Computed values

ScAgSi in No. 189
functional: PBEsol
E_form: -0.6 eV atom⁻¹

SnSiO4 in No. 91
functional: r2SCAN
electron effective mass: 0.57 m0